First-principles data

Q: What does r²SCAN give for an H on metal at an O vacancy holding two H (charge 0) in non-crystalline In–Ga–Zn oxide with [In]:[Ga]:[Zn] = 1:1:2 (remark: such values missed their lab check, which had only other elements; a learned potential made the glass; some sites include a lasting rearrangement of the glass)?
A: The absolute ²H quadrupole coupling constant C_Q, averaged over 16 sites is 0.065 MHz, the smallest absolute ²H quadrupole coupling constant C_Q among 16 sites is 0.051 MHz, the max abs(C_Q) for ²H over 16 sites is 0.087 MHz and the variability (1 SD) in the magnitude of the ²H QCC (C_Q) across 16 sites is 0.010 MHz.

Q: What does r²SCAN molecular dynamics give for the recoil ejection of AlF from the surface of F-bearing amorphous Al₂O₃, rearranged (collective outward surface-normal recoil of 21.05 eV on AlF with its co-shared ligands, 4 Al-O, 1 Al-F and 1 F-Al substrate bonds, Al 2.99 Å below the highest atom, 1.11 nm² cell, 0 K, one trajectory, ejecta = kicked atoms and ligands that came along, less those that separated) (remark: a learned potential made the glass)?
A: The largest surface-ward force on the departing fragment is 6.29 eV/Å and the fragment rise at F_max is 1.33 angstrom.

Q: What does HSE06 on r²SCAN geometries give for a Ga atom (bonded to 5 O at 1.86 to 2.01 Å) in amorphous Ga2O3 (defect-free, quenched sample 7) (remark: such values missed their lab check; a learned potential made the glass)?
A: The ⁷¹Ga quadrupole coupling C_Q (eQV_zz/h) is -7.0 MHz.

Q: What does r²SCAN give for an In atom (bonded to 6 O at 2.09 to 2.49 Å) in amorphous In-Ga-Zn oxide (In:Ga:Zn = 10:1:1) (defect-free, quenched sample 6) (remark: such values missed their lab check, which had only other elements; a learned potential made the glass)?
A: The ¹¹⁵In C_Q is 256 MHz and the η (EFG) is 0.33.

Q: What does DD-r²SCAN give for O on As's site in zinc-blende GaAs (F-43m) (net spin 1 μB at charge 0 and 0 μB at charge -1) (remark: one charge is never the lowest (negative U); one vibration describes it poorly; the carrier changes its orbital on the way; from an extrapolated curve; such barriers missed their lab check, and real ones can be far lower)?
A: The Marcus-theory energy barrier to electron capture, initial charge 0 is 0.03 eV, the hole capture barrier Eb (classical, CCD, initial charge state q = -1) is 0.00 eV and the Marcus barrier height for hole trapping at the defect with charge -1 is 0.01 eV.

Task: estimate the transition-state theory on r²SCAN+rVV10 result for a single antimony atom on the (110) face of copper (remark: this method missed its lab check on barriers).
Answer: k_hop,2 per path, second-easiest direction (T = 25 °C) 3.2e-14 s⁻¹, k_hop,2 per path, second-easiest direction (T = 100 °C) 4.9e-09 s⁻¹, k_hop,2 per path, second-easiest direction (T = 250 °C) 0.0041 s⁻¹ and k_hop,2 per path, second-easiest direction (T = 400 °C) 7.7 s⁻¹

Task: estimate the r²SCAN result for an O atom (bonded to 3 Ga; 3.71 Å from the defect) at interstitial H (charge -1; as H on metal; nearest metals In at 1.9 Å, In at 2.0 Å, Ga at 3.0 Å, Ga at 3.2 Å and In at 3.4 Å) in amorphous In-Ga-Zn oxide (In:Ga:Zn = 2:3:1) (remark: such values missed their lab check; a learned potential made the glass; the structure isn't a minimum in HSE06; usually not the lowest form at this charge).
Answer: NQCC C_Q for ¹⁷O 6.25 MHz and η (EFG) 0.39

Task: estimate the LAK on r²SCAN geometries result for an O atom (bonded to 2 Ga and 1 Zn; 3.22 Å from the defect) at an O vacancy (charge 0; the missing O was bonded to 1 Ga and 2 Zn; nearest metals Zn at 1.3 Å, Ga at 1.6 Å, Zn at 2.2 Å, Zn at 3.4 Å and Ga at 3.4 Å) in amorphous gallium zinc oxide with an atomic Ga:Zn ratio of 1:2 (remark: such values missed their lab check; a learned potential made the glass).
Answer: NQCC C_Q for ¹⁷O 4.47 MHz

Task: estimate the r²SCAN+rVV10 result for SiMe4 adsorbed on a free monolayer of WSe2 (molecularly adsorbed at 0.66 per nm²).
Answer: total Bader charge summed over the adsorbate atoms, net of nuclear charge -0.01 e and adsorption-induced change in vacuum level, ΔE_vac -0.05 eV

Q: What does HSE06 on r²SCAN geometries give for an O atom (bonded to 1 In and 2 Ga; 3.80 Å from the defect) at an O vacancy holding one H (charge +1; as H on metal; the missing O was bonded to 1 In and 2 Ga; nearest metals Ga at 1.6 Å, In at 2.1 Å, Ga at 2.1 Å, In at 3.5 Å and Ga at 3.7 Å) in amorphous In-Ga oxide (In:Ga = 1:1) (remark: such values missed their lab check; a learned potential made the glass)?
A: The NQCC C_Q for ¹⁷O is 4.57 MHz.

Task: estimate the PW6B95-D3(BJ)//ωB97X-D3(BJ) result for the gas-phase protolysis WHCp2(OH) + H2O → WCp2(OH)2 + H2 (remark: the same calculation in ωB97M-V missed its lab check on activation energies).
Answer: ΔH‡(298 K) relative to separated reactants on the singlet surface 190.7 kJ/mol

Q: What does GGA-PBEsol give for the band of the Ge-H stretch of GeH bonded to three Ge (one mode per cell) at the reacting site after the step SiH2Cl2(g) → SiHCl2* + H* (at the two atoms of one dimer (bare Ge and bare Ge)) on bare Ge(001)-2×1 (2.6 nm² per periodic cell) (remark: the product may have lower forms)?
A: The average bond length for the stretching mode is 1.552 angstrom.

Q: What does HSE06 on r²SCAN geometries give for a Ga atom (bonded to 4 O; 3.54 Å from the defect) at an O vacancy holding one H (charge -1; as H on metal; the missing O was bonded to 2 In and 2 Zn; nearest metals In at 1.7 Å, In at 2.1 Å, Zn at 2.3 Å, Zn at 2.3 Å and In at 3.2 Å) in non-crystalline In–Ga–Zn oxide with [In]:[Ga]:[Zn] = 4:2:3 (remark: such values missed their lab check; a learned potential made the glass; metals trap two of the electrons, and in HSE06 such forms are almost never as stable as charge +1)?
A: The ⁷¹Ga quadrupole coupling C_Q (eQV_zz/h) is 16.5 MHz.

Task: estimate the HSE result for F on O's site next to Sr on Hf's site in HfO2 (Pca21) (charge 0, spin 1/2, on the O site with 3 Hf at a mean 2.10 Å, about C1 symmetry) (remark: this charge is never the stable one; the electron may be partly the host's own).
Answer: spin population summed over all F atoms 0.00 electrons, spin population summed over all Hf atoms -0.02 electrons, spin population summed over all O atoms 1.00 electrons and spin population summed over all Sr atoms 0.02 electrons

Q: What does DD-PBE0 on HSE06 geometries give for Ti on Hf's site in HfSiO4 (I41/amd) (charge -2, spin 1, about Cs symmetry, nucleus: O with 1 Si at 1.59 Å, 1 Hf at 2.00 Å and 1 Ti at 2.71 Å, 2.71 Å from the atom with the most spin)?
A: The isotropic ¹⁷O HFCC is -15.2 MHz, the ¹⁷O anisotropic HFCC A_aniso (A∥ = A_iso + 2A_aniso) is -1.54 MHz, the ¹⁷O quadrupole coupling constant is -3.73 MHz and the Voronoi atomic spin population ρ is 0.030 electrons.

Q: What does r²SCAN give for Na diffusion by exchange with a vacancy in ScAl (No. 221) (replacing aluminum, with an aluminum-site vacancy as its partner)?
A: The Q_Bader(Na), lowest-energy state is 0.68 e, the magnetic moment of Na in the lowest-energy state is 0 μ_B, the ΔV_rel (ground state) is 8.0 Å³, the closest Na-Sc contact in the lowest-energy structure is 2.94 angstrom and the closest Na-Al contact in the lowest-energy structure is 3.30 angstrom.

Q: What does HSE06 on r²SCAN geometries give for an O atom (bonded to 3 Ga; 3.86 Å from the defect) at interstitial H (charge -1; as H on metal; nearest metals Ga at 1.6 Å, Ga at 2.7 Å, Zn at 3.0 Å, Zn at 3.0 Å and Ga at 3.1 Å) in amorphous Ga-Zn oxide (Ga:Zn = 2:1) (remark: such values missed their lab check; a learned potential made the glass; usually not the lowest form at this charge)?
A: The NQCC C_Q for ¹⁷O is 4.18 MHz.

Task: estimate the r²SCAN result for the Σ9(221)[11̄0] STGB in CsCl-type NiAl with Ru substituted for Ni (solute coverage 1.35 atoms/nm²) (remark: not checked against measurements; a lower structure may exist; the solute's site lies off the boundary plane).
Answer: segregation energy at the most favorable site relative to the corresponding bulk NiAl site, negative if segregating 0.07 eV

Q: What does r²SCAN+rVV10 give for vacancy-compensated Pr-doped ZrO₂ (monoclinic, P21/c) with 12.5% Pr on cation sites and 3.12% vacancies on O sites (σ = 0, single SQS configuration, Zr₂₈Pr₄O₆₂) (remark: not checked against measurements)?
A: The mean optical dielectric constant is 4.77.

Q: What does ωB97M-V/SMD//B3LYP-D4 give for the intermediate in the aqueous cleavage of the Ge-Ge bond of Ge(GeH3)3-GeH3 (a cluster model of germanium) by OH⁻ with N(CH3)4⁺ (3 further explicit waters, etchant at 1 mol/L, its parts already together, direct path with no adduct; at this point: with the bond broken and a new group on the center)?
A: The central Ge atomic charge (IAO) is 0.43 e, the partial charge on the leaving germanium from intrinsic atomic orbital analysis is -0.40 e and the Wiberg bond index of the newly formed Ge–O bond is 0.71.

Task: estimate the r²SCAN result for Al at the W(001)/TiN(001) coincidence interface (solute coverage 1 atom per 0.80 nm², 8:9 coincidence cell, 45° rotation, TiN strained -0.2% and -0.2%) (remark: this method missed its lab check; an idealized interface, with no sites tried inside the TiN).
Answer: Rice-Wang change in work of separation per solute atom, solute on the W fracture surface (negative if embrittling) -1.29 eV and work of separation with solute minus that without, per area (solute on the W side of the fracture) -0.26 J/m^2

Q: What does RPBE give for Pt diffusion along the coincidence interface of Cu(111) with β-Si3N4(0001) (matched at 9:1 surface cells, rotated by 0°, Si3N4 strained by -0.3% and -0.3%) (remark: the same calculation in r2SCAN missed its lab check; an idealized interface)?
A: The segregation energy relative to the most stable site in bulk Cu (negative = favourable) is -0.15 eV.

Task: estimate the r²SCAN result for diffusion of the pair of substitutional S and a vacancy on Ni sites along the coincidence interface of NiAl(110) with Si-terminated 3C-SiC(111) (10:14 lattice match, 10.9° rotation, strains of 1.4% and -0.6% in SiC) (remark: this method missed its lab check; an idealized interface).
Answer: migration activation energy Ea,m parallel to [001] 3.52 eV, migration activation energy Ea,m parallel to [11̄0] 3.52 eV, lowest-direction migration energy relative to bulk 0.64 eV and migration barrier in the easiest direction minus the bulk's, plus the segregation energy -2.06 eV

Q: What does rev-vdW-DF2//r²SCAN+rVV10 give for HNMe2 adsorbed on fluorinated bixbyite In2O3(111), with 10.1 F per nm² (molecularly adsorbed at 0.56 per nm²) (remark: not checked against measurements; one of several forms of this termination)?
A: The adsorption energy, negative when adsorption is favourable is -1.62 eV.

Q: What does harmonic transition-state theory on optB88-vdW//rev-vdW-DF2 give for Pt(cod)* + O* → Pt(cyclo[CH₂CH₂CHCHCH₂CHCHCH])* + OH* on Pt(111) (cod: 1,5-cyclooctadiene) (remark: the same calculation in rev-vdW-DF2 missed its lab check on barriers)?
A: The log10 of the forward reaction rate per site in s⁻¹ at unit coverages and 200 °C is 0.8, the log10 of the forward reaction rate per site in s⁻¹ at unit coverages and 300 °C is 3.0, the log10 of the forward reaction rate per site in s⁻¹ at unit coverages and 400 °C is 4.5 and the log10 of the reverse reaction rate per site in s⁻¹ at unit coverages and 300 °C is 6.5.

Q: What does RPBE + harmonic transition-state theory on rescaled r²SCAN geometries and vibrations give for S hopping between interstitial positions in Ti₅Si₃ (No. 193) (along the fastest direction [001], p(S₂) = 1 bar, assuming a dilute solution and no compound formation) (remark: not checked against measurements; a lower path may have been missed; beyond the dilute limit, so only a formal value)?
A: The common logarithm of the permeability coefficient in atoms per metre per second at 100 °C is 16.6, the common logarithm of the permeability coefficient in atoms per metre per second at 400 °C is 16.6 and the common logarithm of the permeability coefficient in atoms per metre per second at 800 °C is 16.6.

Q: What does PBE0-D3(BJ)/SMD//B3LYP-D4 with 12 explicit outer waters give for the aqueous half-reaction [Cu(NH3)4(H2O)]³⁺ + e⁻ ⇌ [Cu(NH3)4(H2O)]²⁺ (remark: the method's mean absolute error on like measurements is 0.19 V)?
A: The standard reduction potential on the SHE scale is 1.89 V.

Q: What does HSE06 ΔSCF on r²SCAN geometries give for Sr on Zr's site next to Ti on Zr's site in monoclinic ZrO2 (P21/c) (charge -2, atom: Ti with 6 O at 1.78 to 2.19 Å, part of the defect) (remark: such values missed their lab check, which had only other elements)?
A: The Ti 2p binding energy minus that of titanium substituting for zirconium in charge state 0 is -0.60 eV.

Task: estimate the ωB97X-D3(BJ) result for gaseous NbCl5(py) (name: pentachloro(pyridine)niobium).
Answer: widest angle at niobium between Nb–Cl and Nb–N bonds 180 °

Task: estimate the PBEsol on HSE06 geometries result for K on Zn's site in wurtzite ZnO (P63mc) (charge 0, spin 1/2, about Cs symmetry, nucleus: Zn with 4 O at 1.96 to 1.99 Å, 3.34 Å from the atom with the most spin, mean of 2 alike) (remark: another electronic state than HSE06's; the sign means little, as η is near 1).
Answer: ⁶⁷Zn quadrupolar coupling constant CQ 3.19 MHz

Task: estimate the PBEsol ΔSCF on r²SCAN+rVV10 geometries result for a C atom (bonded to H and 2 C; one of 3 alike) of intact adsorbed Sc(MeCp)3 on silanol-terminated SiO₂ (α-cristobalite, (101) face) with 4.9 single ≡Si–OH sites per nm² (surface coverage 0.61 nm⁻²) (remark: its lab check passed, but had no case like this; partly dissociated, with a bond stretched by over 18%).
Answer: C 1s core-level binding energy (CLBE, from the surface's pre-adsorption vacuum level, aligned to one measured peak) 288.46 eV

Task: estimate the RPBE//rev-vdW-DF2 result for Zr(CH3C(CH2)CH3)I3 adsorbed on Al-terminated D023-ZrAl3(110) (remark: the same calculation in rev-vdW-DF2 missed its lab check).
Answer: formation energy ΔEf with respect to solid zirconium and gaseous CH₄, HI and H₂ -1.12 eV